At the PBE level, Hf3O12Sc4 [#146] shows a calculated smallest direct gap of 4.30 eV.
According to HSE06, Y3SbSe6 [Pm] has a calculated smallest direct gap of 1.63 eV.
At the r2SCAN level, spinel cobalt rhodite shows a calculated smallest direct gap of 1.03 eV.
According to HSE06, UON [P4/nmm] has a calculated smallest direct gap of 1.43 eV.